First-principles data

## Ca2Sn2TeSeO12 in C2
MACE-MPA-0 (machine-learned potential) results
bulk modulus: 97 GPa